First-principles data

compound  symmetry  functional  remark  heat of formation [eV per atom]  lab value
tetragonal zircon BVO  -  r²SCAN  -  -2.12  -
MgCd3Se2S2  Cmm2  r²SCAN  -  -0.98  -
BeHgZnS3  P3m1  GGA-PBEsol  -  -0.60  -
Ti2TaAlC2  P3m1  rMS-RPBEl  doubtful: it includes the strain energy of another functional's geometry  -0.78  -
MgZr4Ag  P4/mmm  LDA  -  -0.07  -
YInGaAlAs4  Pm  HSE06  doubtful: it includes the strain energy of another functional's geometry  -0.61  -
BaMgAg2  R-3m  HSE06  -  -0.25  -
LaPt  Cmcm  PET-OMat-S (machine-learned potential)  -  -1.18  formation enthalpy = -199 kJ/mol (298 K, high temperature calorimetry)
YAgOS  R-3m  GGA-PBEsol  -  -2.01  -
KNaYScTe4  P2/m  PET-OMAD-S (machine-learned potential)  -  -1.27  -
SrPb2Te3  P-3m1  HSE06  -  -0.95  -
BaSnAs  P2_1/m  r2SCAN+SOC  -  -0.75  -